Within PBEsol, Co_Ag in elemental silver is found to have a local magnetic moment on the solute atom of 1.7 μ_B and a change in total magnetic moment due to the defect of 1.4 μ_B. Within PBEsol, Mo_Ni in nickel is found to have a local magnetic moment on the solute atom of -0.2 μ_B and a change in total magnetic moment due to the defect of -5.4 μ_B. The V_Cu-Cr_Cu associate in copper (ground-state configuration along the migration path) was studied in PBEsol, where its local magnetic moment on the solute atom equals 3.1 μ_B and its change in total magnetic moment due to the defect equals 4.0 μ_B. The V_Ru-Cr_Ru associate in ruthenium metal (ground-state configuration along the migration path) was studied in r2SCAN, where its local magnetic moment on the solute atom equals 1.9 μ_B and its change in total magnetic moment due to the defect equals 0.5 μ_B. Within r2SCAN, the V_Ti-Mg_Ti associate in α-titanium (ground-state configuration along the migration path) is found to have a local magnetic moment on the solute atom of 0.0 μ_B and a change in total magnetic moment due to the defect of 0.7 μ_B. Within PBEsol, P_Co in cubic cobalt in Fm-3m, No. 225 is found to have a local magnetic moment on the solute atom of 0.0 μ_B and a change in total magnetic moment due to the defect of -3.4 μ_B. Within RPBE, the V_Ni-Mn_Ni associate in B31 nickel monosilicide (ground-state configuration along the migration path) (remark: not checked against measurements) is found to have a local magnetic moment on the solute atom of 1.1 μ_B and a change in total magnetic moment due to the defect of 1.1 μ_B. Within r2SCAN, the V_W-Co_W associate in tungsten (ground-state configuration along the migration path) is found to have a local magnetic moment on the solute atom of 1.8 μ_B and a change in total magnetic moment due to the defect of 2.0 μ_B. Cr on Ta's site in Ta in Im-3m was studied in PBEsol, where its local magnetic moment on the solute atom equals 0.0 μ_B and its change in total magnetic moment due to the defect equals 0.0 μ_B. Co_Au in gold was studied in PBEsol, where its local magnetic moment on the solute atom equals 1.8 μ_B and its change in total magnetic moment due to the defect equals 1.6 μ_B. Within PBEsol, Ru on Fe's site in bcc Fe in Im-3m is found to have a local magnetic moment on the solute atom of 0.4 μ_B and a change in total magnetic moment due to the defect of -1.0 μ_B. Vanadium on a lattice site in aluminum was studied in RPBE, where its local magnetic moment on the solute atom equals 0.9 μ_B and its change in total magnetic moment due to the defect equals 1.0 μ_B.